{"compound": "wurtzite Zn0.67Mg0.33O(0001) capacitor with short-circuited Ta(110) electrodes", "system": "8 cation planes thick, ordered alloy with zigzag chains of the rarer cation, bcc Ta strained to fit the film, single domain, at the interface that the polarization points toward", "method": "r2SCAN+rVV10", "remark": "not checked against measurements; an interface reacted; the film reconstructed here", "O(film)–Ta(electrode) contacts per unit interface area [per nm²]": 12.2, "shortest O(film)–Ta(electrode) distance [Å]": 2.04, "average length of interfacial contacts between O atoms of the film and Ta atoms of the electrode [Å]": 2.18, "Zn(film)–Ta(electrode) contacts per unit interface area [per nm²]": 22.0, "shortest Zn(film)–Ta(electrode) distance [Å]": 2.71, "average length of interfacial contacts between Zn atoms of the film and Ta atoms of the electrode [Å]": 2.96}